Computed values

Crystal & Symmetry & Method & Result \\
\hline
Ge1 Hf1 Ta1 & Pnma & r²SCAN & ε$_{2}$^inter(0.5 eV) 51; ε$_{2}$^inter(0.75 eV) 44; ε$_{2}$^inter(1 eV) 30; ε$_{2}$^inter(1.25 eV) 27; ε$_{2}$^inter(1.5 eV) 24; ε$_{2}$^inter(2 eV) 20 \\
Rh7Bi4S4 & C2/m & r²SCAN & ε$_{2}$^inter(3 eV) 14; ε$_{2}$^inter(5 eV) 7.4 \\
V2ReRu & P4/mmm & r²SCAN & ε$_{2}$^inter(3 eV) 29; ε$_{2}$^inter(5 eV) 15 \\
Ho2Au & Pnma & r²SCAN & ε$_{2}$^inter(3 eV) 9.5; ε$_{2}$^inter(5 eV) 5.5 \\
Fe4 Mo1 Sc1 & F-43m & r²SCAN & ε$_{2}$^inter(0.5 eV) 36; ε$_{2}$^inter(0.75 eV) 25; ε$_{2}$^inter(1 eV) 37; ε$_{2}$^inter(1.25 eV) 45; ε$_{2}$^inter(1.5 eV) 42; ε$_{2}$^inter(2 eV) 33 \\
Ga1 Mo1 Zr2 & P4/mmm & r²SCAN & ε$_{2}$^inter(0.5 eV) 57; ε$_{2}$^inter(0.75 eV) 38; ε$_{2}$^inter(1 eV) 24; ε$_{2}$^inter(1.25 eV) 21; ε$_{2}$^inter(1.5 eV) 22; ε$_{2}$^inter(2 eV) 27 \\
Li6 Mg1 Pb2 & P-3m1 & r²SCAN & ε$_{2}$^inter(3 eV) 16; ε$_{2}$^inter(5 eV) 4.0 \\
Al1 Cu4 Ga1 Sc1 Ti1 & P4/mmm & r²SCAN & ε$_{2}$^inter(0.5 eV) 33; ε$_{2}$^inter(0.75 eV) 21; ε$_{2}$^inter(1 eV) 17; ε$_{2}$^inter(1.25 eV) 24; ε$_{2}$^inter(1.5 eV) 22; ε$_{2}$^inter(2 eV) 13 \\